crystal & space group & method & result & experiment \\
\hline
C16H18N2O & P-1 & r2SCAN+rVV10 shifted to the HSE06 gap & refractive index at 589 nm (at 41° from c) 1.61; refractive index at 589 nm (at 57° from b) 1.80; refractive index at 589 nm (at 35° from b) 1.88 & - \\
C16H15NO & P1 & r2SCAN+rVV10 shifted to the HSE06 gap & refractive index at 589 nm (at 3° from a) 1.69; refractive index at 589 nm (at 4° from c) 1.83; refractive index at 589 nm (nearly perpendicular to the ac plane) 1.91 & - \\
Cs2Ba2PuO6 & C2/m & r2SCAN shifted to the HSE06 gap & refractive index at 589 nm (nearly perpendicular to the ab plane) 1.83; refractive index at 589 nm (at 23° from a) 1.90; refractive index at 589 nm (at 22° from b) 1.93 & - \\
Cs2SrV4O12 & P4/mmm & r2SCAN shifted to the HSE06 gap & refractive index at 589 nm (across c) 1.86; refractive index at 589 nm (along c) 1.98 & - \\
Tl2TiS3 & P2_1/m & r2SCAN+rVV10 shifted to the HSE06 gap & refractive index at 589 nm (at 23° from c) 3.60; refractive index at 589 nm (along b) 4.06; refractive index at 589 nm (at 32° from a) 4.23 & - \\
C12H16N6O20Zn & P-1 & r2SCAN+rVV10 shifted to the HSE06 gap & refractive index at 589 nm (at 46° from c) 1.53; refractive index at 589 nm (at 33° from b) 2.20; refractive index at 589 nm (at 45° from c) 2.33 & - \\
silver bismuth sulphide & R-3m & r2SCAN+rVV10 shifted to the HSE06 gap & refractive index at 589 nm (across c) 3.22; refractive index at 589 nm (along c) 3.17 & - \\
Ca2H2Te & I4/mmm & r2SCAN shifted to the HSE06 gap & refractive index at 589 nm (across c) 2.56; refractive index at 589 nm (along c) 2.60 & - \\
AgBrCl6 & P-1 & r2SCAN+rVV10 shifted to the HSE06 gap & refractive index at 589 nm (at 43° from a) 2.21; refractive index at 589 nm (at 38° from b) 2.04; refractive index at 589 nm (at 30° from c) 3.22 & - \\
Cs6OCl4 & R-3c & r2SCAN+rVV10 shifted to the HSE06 gap & refractive index at 589 nm (across c) 1.70; refractive index at 589 nm (along c) 1.69 & - \\
Li2Mg3TiO6 & C2/m & r2SCAN shifted to the HSE06 gap & refractive index at 589 nm (along b) 1.90; refractive index at 589 nm (nearly perpendicular to the bc plane) 1.93; refractive index at 589 nm (at 5° from c) 1.97 & - \\
Na3PrHo2Se6 & C2/m & r2SCAN+rVV10 shifted to the HSE06 gap & refractive index at 589 nm (perpendicular to the ab plane) 2.41; refractive index at 589 nm (along a) 2.60; refractive index at 589 nm (along b) 2.60 & - \\
RbScCr2O8 & P-3m1 & r2SCAN shifted to the HSE06 gap & refractive index at 589 nm (across c) 2.03; refractive index at 589 nm (along c) 2.04 & - \\
Ba2Cu2ThS5 & C2/m & r2SCAN shifted to the HSE06 gap & refractive index at 589 nm (at 13° from a) 2.57; refractive index at 589 nm (along b) 2.74; refractive index at 589 nm (at 12° from c) 2.74 & - \\
RbKBi2S4 & C2 & r2SCAN shifted to the HSE06 gap + spin-orbit coupling & refractive index at 589 nm (along b) 2.48; refractive index at 589 nm (nearly perpendicular to the bc plane) 2.79; refractive index at 589 nm (at 7° from c) 3.28 & - \\
CsCdRhF6 & Imma & r2SCAN shifted to the HSE06 gap & refractive index at 589 nm (along a) 1.68; refractive index at 589 nm (along b) 1.59; refractive index at 589 nm (along c) 1.59 & - \\
K3CeY2Se6 & C2/m & r2SCAN+rVV10 shifted to the HSE06 gap & refractive index at 589 nm (perpendicular to the ab plane) 2.06; refractive index at 589 nm (along a) 2.16; refractive index at 589 nm (along b) 2.16 & - \\
MgMn4Si8O22 & P-1 & r2SCAN+U shifted to the HSE06 gap & refractive index at 589 nm (at 32° from a) 0.25; refractive index at 589 nm (at 45° from b) 1.66; refractive index at 589 nm (at 51° from b) 1.71 & - \\
Mn2P3O10 & P-1 & r2SCAN+U shifted to the HSE06 gap & refractive index at 589 nm (at 48° from b) 1.59; refractive index at 589 nm (at 6° from c) 1.63; refractive index at 589 nm (at 34° from a) 1.93 & - \\
dittmarite-type NH4NiPO4·H2O & - & r2SCAN+U+rVV10 shifted to the HSE06 gap & refractive index at 589 nm (along a) 1.64; refractive index at 589 nm (along b) 1.63; refractive index at 589 nm (along c) 1.66 & - \\
BaCoTaO5 & C2/c & r2SCAN+U shifted to the HSE06 gap & refractive index at 589 nm (at 25° from c) 2.10; refractive index at 589 nm (along b) 2.25; refractive index at 589 nm (at 46° from a) 2.27 & - \\
RbLi2SbI6 & R-3 & r2SCAN shifted to the HSE06 gap + spin-orbit coupling & refractive index at 589 nm (across c) 2.41; refractive index at 589 nm (along c) 2.29 & - \\
Cs2PuO2Br4 & C2/m & r2SCAN+rVV10 shifted to the HSE06 gap & refractive index at 589 nm (at 47° from a) 1.87; refractive index at 589 nm (at 36° from c) 2.11; refractive index at 589 nm (along b) 2.15 & - \\
lanthanum orthoniobate & Cmc2_1 & r2SCAN shifted to the HSE06 gap & refractive index at 589 nm (along a) 2.24; refractive index at 589 nm (along b) 2.23; refractive index at 589 nm (along c) 2.20 & LaNbO4 (C2/c): refractive index = 2.105 (at 589 nm, middle principal value); LaNbO4 (fergusonite, C2/c): refractive index = 2.077 (single crystal, least principal value) \\
KMnSnCl5 & C2/c & r2SCAN+U+rVV10 shifted to the HSE06 gap & refractive index at 589 nm (nearly perpendicular to the bc plane) 1.87; refractive index at 589 nm (along b) 1.89; refractive index at 589 nm (at 4° from c) 1.90 & - \\
C10H16O4S2 & P-1 & r2SCAN+rVV10 shifted to the HSE06 gap & refractive index at 589 nm (at 36° from a) 1.65; refractive index at 589 nm (at 18° from c) 1.73; refractive index at 589 nm (at 46° from b) 1.76 & - \\
K3CeCl6 & R-3 & r2SCAN+U shifted to the HSE06 gap & refractive index at 589 nm (across c) 1.51; refractive index at 589 nm (along c) 1.52 & - \\
La3BiSe6 & Cmc2_1 & r2SCAN+rVV10 shifted to the HSE06 gap & refractive index at 589 nm (along a) 3.02; refractive index at 589 nm (along b) 3.46; refractive index at 589 nm (along c) 3.46 & - \\
CsRb2BO3 & Pmmn & r2SCAN shifted to the HSE06 gap & refractive index at 589 nm (along a) 1.68; refractive index at 589 nm (along b) 1.64; refractive index at 589 nm (along c) 1.70 & - \\
BaYBSe4 & P21/m & r2SCAN+rVV10 shifted to the HSE06 gap & refractive index at 589 nm (at 53° from c) 2.62; refractive index at 589 nm (along b) 2.66; refractive index at 589 nm (at 34° from a) 2.71 & - \\
Gd3IO8 & Cmcm & r2SCAN shifted to the HSE06 gap & refractive index at 589 nm (along a) 2.05; refractive index at 589 nm (along b) 2.04; refractive index at 589 nm (along c) 2.05 & - \\
Ca2Cr2O7 & C2/m & r2SCAN+U shifted to the HSE06 gap & refractive index at 589 nm (along b) 2.11; refractive index at 589 nm (at 24° from c) 2.17; refractive index at 589 nm (at 12° from a) 4.44 & - \\